Simulation summary

Q: What does HISS give for the (0 1 0) MnFe2Ni3 surface (space group Amm2) (5.2 Å film)?
A: The work function is 4.07 eV.

Task: estimate the DFT-PBEsol result for a (11-20) film of LaAuGe (about 9 Å thick (on the ordered crystal's own axes), with Cu for the outermost Au).
Answer: work function 3.47 eV

Task: estimate the DFT-PBEsol result for the (100) surface of Nb2Pd (space group Fmmm) (5.4 Å film).
Answer: work function 3.97 eV

Task: estimate the v2-sregTM result for the (110) surface of Zr3Ga7 (space group C2/m) (7.7 Å film).
Answer: work function 4.05 eV

Task: estimate the optB86b-vdW result for the (0 0 1) Pd5Au2Zn2 surface (space group C2/m) (11.3 Å film).
Answer: work function 5.26 eV

Q: What does SOGGA give for the (1 0 1) YV2Al4 surface (space group I4/mmm) (4.1 Å film)?
A: The work function is 4.58 eV.

Task: estimate the BEEF-vdW result for the (1 1 1) cubic K2IrBr6 surface (5.9 Å film).
Answer: work function 6.16 eV

Q: What does DFT-PBEsol give for the (1 1 0) MgHfZrAg surface (space group P4mm) (8.9 Å film)?
A: The work function is 3.84 eV.

Q: What does hybrid DFT (HSE06) give for the (10-10) HfNiAuAl surface (space group P-3m1) (7.3 Å film)?
A: The work function is 4.03 eV.

Task: estimate the DFT (r2SCAN) result for the (1 0 0) ThAu2Si2 surface (space group I4/mmm) (8.6 Å film).
Answer: work function 4.37 eV

Q: What does SOGGA give for the (1 1 0) Mg8Pt2Ni surface (space group C2/m) (8.5 Å film)?
A: The work function is 3.53 eV.

Task: estimate the hybrid DFT (HSE06) result for the (1 1 0) Sr3Ca4Zn surface (space group P4/mmm) (5.5 Å film).
Answer: work function 2.63 eV

Task: estimate the SCAN+rVV10 result for the (1 0 0) BaAg3Sb2 surface (space group C2/m) (7.9 Å film).
Answer: work function 3.57 eV

Task: estimate the DFT-PBEsol result for the (110) surface of HfFe2Ge (space group Fm-3m) (16.7 Å film) (remark: doubtful).
Answer: work function 4.33 eV

Q: What does DFT (r2SCAN) give for the (1 0 0) TaNb2Mo5 surface (space group I4/mmm) (11.2 Å film)?
A: The work function is 4.51 eV.

Q: What does DFT (LDA) give for a thin (100)-oriented layer of Ni5Ge (about 11 Å thick) (remark: doubtful)?
A: The work function is 4.52 eV.